Computed values

DFT-PBEsol run on Sc2MnVO6 (space group R3) finished: largest local spin magnetic moment μ_spin = 3.727 μB
DFT (LDA) run on FeMnCs2C6N6 (space group Fm-3m) finished: largest local spin magnetic moment μ_spin = 4.733 μB
DFT-HSE06 run on NdCu2BiO2Se2 (space group P4mm) finished: largest local spin magnetic moment μ_spin = 2.885 μB
SOGGA run on Fe-langasite Ba3Fe3Si2TaO14, 120° spin configuration finished: largest local spin magnetic moment μ_spin = 3.866 μB, relative energy ΔE (FM start = 0) = -63.91 meV per Fe atom
DFT-HSE06 run on Tb2Ba3O5Cl2 (space group I4/mmm), +2.4% isotropic strain within the (110) plane finished: largest local spin magnetic moment μ_spin = 5.862 μB
DFT-HSE06 run on AuCeOS (space group Cmme), [010]–[001] shear strain: +3.6% finished: largest local spin magnetic moment μ_spin = 0.949 μB
DFT-r2SCAN run on CuSr2F6 (space group Cmce), +0.5% strain applied along the [100] axis finished: largest local spin magnetic moment μ_spin = 0.750 μB, E_strain = 0.088 meV per atom, applied uniaxial stress (σ > 0 for tension) = 0.508 GPa
B3PW91 run on AgEuTeF (space group P4/nmm) finished: largest local spin magnetic moment μ_spin = 6.714 μB
DFT-PBEsol run on WZn2MnO6 (space group P1), parallel (FM) spin order finished: largest local spin magnetic moment μ_spin = 4.256 μB
BEEF-vdW run on iron oxychloride (FeOCl) (space group P2/c) finished: largest local spin magnetic moment μ_spin = 3.721 μB
HISS run on C10H24Cu2N4O8 (space group P-1), P = 1 GPa (remark: not the ground state) finished: largest local spin magnetic moment μ_spin = 0.749 μB
r2SCAN+rVV10 run on Sn2NiF6 (space group P-3), spins alternating (0001) planes finished: largest local spin magnetic moment μ_spin = 1.748 μB, energy with respect to the ferromagnetically initialized state = -0.06 meV per Ni atom
r2SCAN+rVV10 run on Cu3SrO4 (space group Cmmm) finished: largest local spin magnetic moment μ_spin = 0.574 μB
DFT (LDA) run on VPbS3 (space group Cmc21), opposite spins on successive (001) layers finished: largest local spin magnetic moment μ_spin = 0.612 μB
DFT-HSE06 run on VSn2PtSe8 (space group P3m1), -1.6% uniaxial strain along [0001] finished: largest local spin magnetic moment μ_spin = 1.596 μB
DFT-r2SCAN run on Mo3TaO8 (space group R-3) (remark: doubtful: the result may have an error that comes from the set-up or the analysis) finished: largest local spin magnetic moment μ_spin = 1.565 μB